Simulation summary

Within DFT (PBE), Dy2Fe5Ge8 (P-3m1) is found to have a formation energy from the elements of -0.25 eV per atom. Within PET-OMat-S (machine-learned potential), YAsGa4Al2N8 (I-4m2) is found to have a formation energy from the elements of -0.56 eV per atom. coesite (SiO2) (C2/c) was studied in WC (remark: doubtful: it includes the strain energy of another functional's geometry), where its formation energy from the elements equals -2.82 eV per atom. When it is measured, the formation enthalpy is -906.9 kJ/mol (coesite, 298 K). SbAl2PAs2 (Cm) was studied in PBE+D4 (remark: doubtful: it includes the strain energy of another functional's geometry), where its formation energy from the elements equals -0.09 eV per atom. CuAu-I ordered InGaAs2 (P-4m2) was studied in PET-OMat-S (machine-learned potential), where its formation energy from the elements equals -0.26 eV per atom. NbPBr (P3m1) was studied in PBE+D3(BJ), where its formation energy from the elements equals -0.52 eV per atom. Within MACE-MPA-0 (machine-learned potential), CdInS2Cl (P2/m) is found to have a formation energy from the elements of -0.59 eV per atom. Within TPSS, In5As2Sb3 (R3m) (remark: doubtful: it includes the strain energy of another functional's geometry) is found to have a formation energy from the elements of -0.10 eV per atom. RuIr2TaO8 (Cmm2) was studied in DFT (PBEsol), where its formation energy from the elements equals -1.45 eV per atom. Zr3CN2 (I4/mmm) was studied in MACE-MPA-0 (machine-learned potential), where its formation energy from the elements equals -1.52 eV per atom. Within PBE+U, EuSc2PdSi3 (Pnma) is found to have a formation energy from the elements of -0.72 eV per atom. Ba2N (dibarium nitride) (R-3m) was studied in rev-vdW-DF2 (remark: doubtful: it includes the strain energy of another functional's geometry), where its formation energy from the elements equals -0.59 eV per atom. Within DFT (r2SCAN), AuBi3 (Fm-3m) is found to have a formation energy from the elements of 0.26 eV per atom. Within PBE+U, Mn3Pb2O9 (Cc) is found to have a formation energy from the elements of -1.52 eV per atom. An isolated sheet of SnMoSe2Te2 was studied in DFT (PBEsol) (remark: doubtful: it includes the strain energy of another functional's geometry), where its formation energy from the elements equals -0.12 eV per atom. Pb6C5 (C2/m) was studied in MACE-MPA-0 (machine-learned potential), where its formation energy from the elements equals 1.56 eV per atom. Within DFT (r2SCAN), YSc2Al2N5 (Cm) (remark: doubtful: it includes the strain energy of another functional's geometry) is found to have a formation energy from the elements of -1.70 eV per atom. SnGeO4 (Imm2) was studied in DFT (PBEsol) (remark: doubtful: it includes the strain energy of another functional's geometry), where its formation energy from the elements equals -1.75 eV per atom. SrAl2TiO6 (P4/mmm) was studied in r²SCAN+rVV10, where its formation energy from the elements equals -2.95 eV per atom. Within SevenNet-0 (machine-learned potential), Sc2PBr (P4/mmm) is found to have a formation energy from the elements of -0.98 eV per atom. TaW2Mo (P2/m) was studied in DFT (PBE), where its formation energy from the elements equals -0.08 eV per atom. WMoTe4 (Cc) was studied in DFT (PBE) (remark: doubtful: it includes the strain energy of another functional's geometry), where its formation energy from the elements equals -0.18 eV per atom. Within WC, PdNiSi (F-43m) (remark: doubtful: it includes the strain energy of another functional's geometry) is found to have a formation energy from the elements of -0.18 eV per atom. Within PET-OMat-S (machine-learned potential), Fe2CoPt2Cu3 (Pmm2) is found to have a formation energy from the elements of -0.05 eV per atom.